Computed values

## clean NiSi(010) surface (indexed in Pnma with b as the shortest axis), C atom (bonded to H and 2 C, and to Ni of the surface; one of 2 alike) of intact adsorbed aniline, at a coverage of 0.89/nm²
r2SCAN+rVV10 results
remark: the thin slab distorts; the surface is metastable, as it has a lower form
C-H bond distance: 1.09 Å
d_min(C–C): 1.38 Å
upper end of the C–C bond-length range: 1.50 Å
C(adsorbate)-Ni(surface) bond distance: 2.21 Å
height along the surface normal, measured from the adsorbate-free slab's topmost heavy atom: 2.0 Å

## bare Ta(110), C atom (in C2H5S; bonded to 3 H and C) of reacted EtSH (split into C2H5S (on Ta) and H (on Ta)), coverage 0.81 per nm²
r2SCAN+rVV10 results
remark: other products may be lower
C-H bond distance: 1.09 Å
length of the C–C bond: 1.51 Å
height along the surface normal, measured from the adsorbate-free slab's topmost heavy atom: 4.0 Å

## adsorbate-free Ru(0001), C atom (in CH3N; bonded to 3 H and N) of the adsorbed product of the step NMe2* → NMe* + CH3* (earlier: NMe2 is adsorbed alone), at a coverage of 0.99/nm²
r2SCAN+rVV10 results
remark: the product may have lower forms
C-H bond distance: 1.09 Å
C-N bond distance: 1.46 Å
height along the surface normal, measured from the adsorbate-free slab's topmost heavy atom: 2.7 Å

## (0001)-oriented wurtzite-phase ZnO, surface-hydroxylated to 5.6 bridging OH groups/nm², C atom (in C4H10Ga; bonded to 2 H, C and Ga; one of 2 alike) of the adsorbed product of the step O-H* + GaEt3 → O-GaEt2* + C2H6, at a coverage of 0.92/nm²
r2SCAN+rVV10 results
remark: the slab has an unscreened polarization field; the product may have lower forms
C-H bond distance: 1.09 Å
length of the C–C bond: 1.53 Å
C-Ga bond distance: 1.98 Å
height along the surface normal, measured from the adsorbate-free slab's topmost heavy atom: 2.6 Å

## bare NiAl (110) substrate, C atom (bonded to 3 H and C; 4.0 Å above the adsorbate-free surface's top heavy atom) of intact adsorbed iPrOH, at a coverage of 1.08/nm²
r2SCAN+rVV10 results
C-H bond distance: 1.09 Å
length of the C–C bond: 1.51 Å

## bare TiN(100), C atom (bonded to 3 H and C) of intact adsorbed EtCOOH, coverage 0.86 per nm²
r2SCAN+rVV10 results
remark: at best metastable, as a reacted form is lower
C-H bond distance: 1.09 Å
length of the C–C bond: 1.52 Å
height along the surface normal, measured from the adsorbate-free slab's topmost heavy atom: 4.7 Å

## surface of dried amorphous SiO2, with exposed Si atoms under strain and 1.4 free OH per square nanometre, C atom (in C4H10Ga; bonded to 2 H, C and Ga; one of 2 alike) of reacted GaEt3 (split into C4H10Ga (on O) and C2H5 (on Si)), at a coverage of 0.69/nm²
r2SCAN+rVV10 results
remark: one small patch, and a learned potential made the glass; the surface is metastable, as it has a lower form; other products may be lower
C-H bond distance: 1.09 Å
length of the C–C bond: 1.53 Å
C-Ga bond distance: 1.94 Å
height along the surface normal, measured from the adsorbate-free slab's topmost heavy atom: 0.5 Å

## clean (100) surface of silicon with p(2×2) ordering of buckled dimers, C atom (in CH3; bonded to 3 H, and to Si of the surface) of reacted AlHMe2 (split into CH4Al (on Si) and CH3 (on Si)), at a coverage of 0.85/nm²
r2SCAN+rVV10 results
remark: other products may be lower
C-H bond distance: 1.09 Å
C(adsorbate)-Si(surface) bond distance: 1.89 Å
height along the surface normal, measured from the adsorbate-free slab's topmost heavy atom: 1.4 Å

## (2×1)-reconstructed Si0.5Ge0.5(100) with each dimer atom capped by a single H, C atom (in C2H5Zn; bonded to 3 H and C) of reacted ZnEt2 (split into C2H5Zn (on Ge) and C2H5 (on Si)), at a coverage of 0.82/nm²
r2SCAN+rVV10 results
remark: one random arrangement of the alloy; other products may be lower
C-H bond distance: 1.09 Å
length of the C–C bond: 1.53 Å
height along the surface normal, measured from the adsorbate-free slab's topmost heavy atom: 4.8 Å

## adsorbate-free Ir(111), C atom (in CH3; bonded to 3 H, and to Ir of the surface) of reacted ZnMe2 (split into CH3Zn (on Ir) and CH3 (on Ir)), at a coverage of 0.98/nm²
r2SCAN+rVV10 results
remark: other products may be lower
C-H bond distance: 1.09 Å
C(adsorbate)-Ir(surface) bond distance: 2.11 Å
height along the surface normal, measured from the adsorbate-free slab's topmost heavy atom: 2.2 Å

## bare RuAl (110) substrate, C atom (bonded to H, 2 C and Hf) of intact adsorbed HfCp(NMe2)3, at a coverage of 1.00/nm²
r2SCAN+rVV10 results
remark: partly dissociated, with a bond stretched by over 18%; at best metastable, as a reacted form is lower
C-H bond distance: 1.11 Å
length of the C–C bond: 1.52 Å
C-Hf bond distance: 2.28 Å
height along the surface normal, measured from the adsorbate-free slab's topmost heavy atom: 2.5 Å

## clean surface of InGaZnO4 in the amorphous phase, C atom (bonded to 2 H, O and C) of intact adsorbed EtOH, at a coverage of 0.86/nm²
r2SCAN+rVV10 results
remark: one small patch, and a learned potential made the glass
C-H bond distance: 1.09 Å
C-O bond distance: 1.45 Å
length of the C–C bond: 1.51 Å
height along the surface normal, measured from the adsorbate-free slab's topmost heavy atom: 1.4 Å

## bare β-Ga2O3(010), C atom (in C2H5S; bonded to 2 H, C and S) of reacted EtSH (split into C2H5S (on Ga) and H (on O)), coverage 0.73 per nm²
r2SCAN+rVV10 results
remark: the surface is metastable, as it has a lower form; other products may be lower
C-H bond distance: 1.09 Å
length of the C–C bond: 1.52 Å
C-S bond distance: 1.84 Å
height along the surface normal, measured from the adsorbate-free slab's topmost heavy atom: 2.5 Å

## (-111)-oriented monoclinic HfO2 after surface hydroxylation (2.3 × 10¹⁴ terminal and 2.3 × 10¹⁴ bridging OH groups/cm²), C atom (in C6H17HfN2O; bonded to 2 H, N and C; one of 2 alike) of the adsorbed product of the step O-Hf(NEtMe)3* + H2O → O-Hf(NEtMe)2(OH)* + HNEtMe (earlier: Hf(NEtMe)4 binds at O-H and loses NEtMe as HNEtMe), at a coverage of 0.76/nm²
r2SCAN+rVV10 results
remark: the product may have lower forms
C-H bond distance: 1.10 Å
C-N bond distance: 1.46 Å
length of the C–C bond: 1.53 Å
height along the surface normal, measured from the adsorbate-free slab's topmost heavy atom: 3.4 Å

## adsorbate-free Rh(111), C atom (bonded to 3 H and C) of intact adsorbed EtCOOH, at a coverage of 1.01/nm²
r2SCAN+rVV10 results
C-H bond distance: 1.09 Å
length of the C–C bond: 1.52 Å
height along the surface normal, measured from the adsorbate-free slab's topmost heavy atom: 4.6 Å

## gaseous (tert-butylimido)tris(ethylmethylamido)tantalum (Ta(NtBu)(NEtMe)3), C atom (bonded to 3 H and C; C-C 1.53 Å; one of 3 alike), single molecule in vacuum
r2SCAN+rVV10 results
C-H bond distance: 1.09 Å

## gaseous tetrakis(tert-butoxo)hafnium (Hf(OtBu)4), C atom (bonded to 3 H and C; one of 12 alike), isolated molecule
r2SCAN+rVV10 results
C-H bond distance: 1.09 Å
length of the C–C bond: 1.53 Å

## gaseous methoxo(methyl)bis(methylcyclopentadienyl)zirconium (Zr(MeCp)2Me(OMe)), C atom (bonded to H, 2 C and Zr; C-C 1.42 Å, C-Zr 2.52 Å; one of 4 alike), isolated molecule
r2SCAN+rVV10 results
C-H bond distance: 1.08 Å

## adsorbate-free Cu(111), C atom (in CH3; bonded to 3 H, and to 3 Cu of the surface) of reacted (3-dimethylaminopropyl)dimethylindium (split into C6H15InN (on Cu) and CH3 (on Cu)), at a coverage of 1.14/nm²
r2SCAN+rVV10 results
remark: other products may be lower
C-H bond distance: 1.10 Å
minimum adsorbate–substrate bond length d(C–Cu): 2.19 Å
max. C-Cu bond length (adsorbate-substrate): 2.24 Å
height along the surface normal, measured from the adsorbate-free slab's topmost heavy atom: 1.7 Å

## gaseous (allyl)(cyclopentadienyl)palladium (PdCp(allyl)), C atom (bonded to 2 H, C and Pd; one of 2 alike), single molecule in vacuum
r2SCAN+rVV10 results
C-H bond distance: 1.08 Å
length of the C–C bond: 1.42 Å
C-Pd bond distance: 2.13 Å

## gaseous triisopropylgallium (Ga(iPr)3), C atom (bonded to H, 2 C and Ga; one of 3 alike), single molecule in vacuum
r2SCAN+rVV10 results
C-H bond distance: 1.10 Å
length of the C–C bond: 1.53 Å
C-Ga bond distance: 1.99 Å

## bare GaN (10-10) substrate, C atom (in C5H7O2; bonded to H and 2 C) of reacted acetylacetone (enol) (split into C5H7O2 (on Ga) and H (on N)), at a coverage of 1.01/nm²
r2SCAN+rVV10 results
remark: other products may be lower
C-H bond distance: 1.08 Å
d_min(C–C): 1.39 Å
upper end of the C–C bond-length range: 1.41 Å
height along the surface normal, measured from the adsorbate-free slab's topmost heavy atom: 2.8 Å

## hydroxylated monoclinic ZrO2(-111) surface (4.5 bridging OH/nm²), C atom (in C2H5S; bonded to 3 H and C) of reacted EtSH (split into C2H5S (on Zr) and H (on O)), at a coverage of 0.75/nm²
r2SCAN+rVV10 results
remark: other products may be lower
C-H bond distance: 1.09 Å
length of the C–C bond: 1.52 Å
height along the surface normal, measured from the adsorbate-free slab's topmost heavy atom: 1.8 Å

## bare (0001) surface of α-Al2O3, C atom (bonded to H, 2 C and Ru; one of 10 alike) of intact adsorbed RuCp2, at a coverage of 0.73/nm²
r2SCAN+rVV10 results
C-H bond distance: 1.08 Å
d_min(C–C): 1.42 Å
upper end of the C–C bond-length range: 1.43 Å
C-Ru bond distance: 2.19 Å
height along the surface normal, measured from the adsorbate-free slab's topmost heavy atom: 3.9 Å

## adsorbate-free Co(0001), C atom (in C2H5S; bonded to 2 H, C and S) of reacted EtSH (split into C2H5S (on Co) and H (on Co)), at a coverage of 1.19/nm²
r2SCAN+rVV10 results
remark: other products may be lower
C-H bond distance: 1.09 Å
length of the C–C bond: 1.51 Å
C-S bond distance: 1.85 Å
height along the surface normal, measured from the adsorbate-free slab's topmost heavy atom: 3.4 Å

## adsorbate-free Mo(110), C atom (bonded to H, O and C, and to 2 Mo of the surface) of intact adsorbed MeCHO, at a coverage of 0.89/nm²
r2SCAN+rVV10 results
C-H bond distance: 1.16 Å
C-O bond distance: 1.43 Å
length of the C–C bond: 1.52 Å
minimum adsorbate–substrate bond length d(C–Mo): 2.32 Å
max. C-Mo bond length (adsorbate-substrate): 2.47 Å
height along the surface normal, measured from the adsorbate-free slab's topmost heavy atom: 1.8 Å

## gaseous methane (CH4), C atom (bonded to 4 H), single molecule in vacuum
r2SCAN+rVV10 results
C-H bond distance: 1.09 Å

## (0001) surface of β-Si3N4 with NH2 and NH coverages of 6.0 and 6.0 nm⁻², C atom (bonded to 3 H and Ga; one of 3 alike) of intact adsorbed GaMe3, at a coverage of 0.67/nm²
r2SCAN+rVV10 results
C-H bond distance: 1.09 Å
C-Ga bond distance: 1.99 Å
height along the surface normal, measured from the adsorbate-free slab's topmost heavy atom: 2.4 Å

## adsorbate-free W(110), C atom (in C8H10O2Ru; bonded to 2 H, C and Ru; one of 2 alike) of reacted tricarbonyl(2,3-dimethylbutadiene)ruthenium (split into C8H10O2Ru (on W) and CO (on W)), at a coverage of 0.88/nm²
r2SCAN+rVV10 results
remark: other products may be lower
C-H bond distance: 1.08 Å
length of the C–C bond: 1.41 Å
C-Ru bond distance: 2.21 Å
height along the surface normal, measured from the adsorbate-free slab's topmost heavy atom: 4.1 Å

## distorted form of the adsorbate-free c-TaN(100) surface, C atom (bonded to H and 2 C, and to Ta of the surface; C-C 1.49 Å, C-surface Ta 2.32 Å) of intact adsorbed pyridine, at a coverage of 0.65/nm²
r2SCAN+rVV10 results
remark: the thin slab distorts; the surface is metastable, as it has a lower form
C-H bond distance: 1.09 Å
height along the surface normal, measured from the adsorbate-free slab's topmost heavy atom: 1.6 Å

## surface-hydroxylated anatase TiO2(001) (4.7 OH_t/nm²), C atom (bonded to 3 H and C; 2.1 Å above the adsorbate-free surface's top heavy atom) of intact adsorbed iPrOH, at a coverage of 0.78/nm²
r2SCAN+rVV10 results
remark: the real surface's full reconstruction is left out
C-H bond distance: 1.09 Å
length of the C–C bond: 1.51 Å

## gaseous benzaldehyde, C atom (bonded to H and 2 C; C-C 1.39 Å), single molecule in vacuum
r2SCAN+rVV10 results
C-H bond distance: 1.08 Å